Calculated properties

With r2SCAN + defect scattering theory, we obtain for hexagonal NbSi2 (space group P6222) (remark: not checked against measurements; this defect holds the excess only above a site fraction of about 3e-14 at 400 °C) an off-stoichiometry residual resistivity coefficient per at.% Nb excess, for Nb atoms occupying Si sites at low defect concentration of 56.9 μΩ cm.